Q: What does HSE06 ΔSCF on r²SCAN+rVV10 geometries give for a surface Al atom (bonded to 3 N, and to C and Zn of the adsorbate; 1.7 Å below the adsorbate-free surface's top heavy atom; one of 2 alike) beside intact adsorbed ZnEt2 on F-covered AlN(0001) (3 F per 4 topmost Al) (surface coverage 1.00 nm⁻²) (remark: its lab check passed, but had no case like this; the slab has an unscreened polarization field; the slab's own field lowers the top's lines by roughly 0.55 eV against the substrate's; its calibration, in a metal, may not carry over; at best metastable, as a reacted form is lower; a bond of the surface opens)?
A: The Al 2p3/2 BE (vs. E_vac of the adsorbate-free surface, one-point calibration to experiment) is 80.21 eV.

Task: estimate the PBEsol ΔSCF on r²SCAN+rVV10 geometries result for a surface Al atom (bonded to 3 O, and to F of the adsorbate; 0.3 Å above the adsorbate-free surface's top heavy atom; one of 3 alike) beside intact adsorbed TiF4 on bare α-Al2O3 (0001) substrate (surface coverage 0.73 nm⁻²) (remark: its lab check passed, but had no case like this; partly dissociated, with a bond stretched by over 18%; its calibration, in a metal, may not carry over).
Answer: Al 2p3/2 BE (vs. E_vac of the adsorbate-free surface, one-point calibration to experiment) 78.99 eV

Q: What does PBEsol ΔSCF on r²SCAN+rVV10 geometries give for a surface Al atom (bonded to 8 Al, and to Co of the adsorbate; 0.2 Å above the adsorbate-free surface's top heavy atom) beside the adsorbed product of the step CoCp2 → Co(C5H5)* + C5H5* on bare Al(111) (coverage 0.91 per nm²) (remark: its lab check passed, but had no case like this; the product may have lower forms)?
A: The Al 2p3/2 binding energy (referenced to the Fermi level, calibrated to one measured line) is 72.89 eV and the ΔEB(Al 2p3/2) relative to the substrate line is 0.25 eV.